Simulation summary

r2SCAN+rVV10 predicts that Rb2InSbI6 (space group R3) has an enthalpy of formation of -0.93 eV atom⁻¹.
r2SCAN predicts that Au6Zn12Sn (space group R-3m, rhombohedral) has an electric field gradient V_zz at Sn of -24.6 ×10²¹ V/m² and a η of the EFG at Sn of 0.00.
r2SCAN predicts that Zr2Ni2Sn (space group Cmmm, orthorhombic) has a dip position in the reflection spectrum of 700 nm and a reflectivity at the bottom of the spectral dip of 48 %.
r2SCAN+U gives brownmillerite Sr2Fe2O5 (space group Ima2, orthorhombic) a C11 of 188 GPa, a C12 of 112 GPa, a C13 of 92.8 GPa, a C22 of 204 GPa, a C23 of 68.0 GPa and a C33 of 213 GPa.
r2SCAN+U+rVV10 predicts that CsTiGeI6 (space group C2, monoclinic) has an enthalpy of formation of -0.88 eV atom⁻¹.
r2SCAN predicts that CsTc(PO4)2 (space group R-3, rhombohedral) has a plasma frequency of 0.65 eV, a √⟨v_F²⟩ of 1.13 ×10⁵ m/s, a resistivity–mean free path product (ρλ) of 165 ×10⁻¹⁶ Ω m², a lowest free-carrier plasma energy of 0.03 eV, a maximum plasma frequency of 0.79 eV and a product of resistivity and electron mean free path along the most favourable axis of 110 ×10⁻¹⁶ Ω m².
r2SCAN predicts that ZrSi64 (space group P-43m) has a volume per atom of 20.1 Å^3/atom.
r2SCAN+rVV10 gives NpCmPo6 (space group Amm2, orthorhombic) a volume per atom of 34.0 Å^3/atom.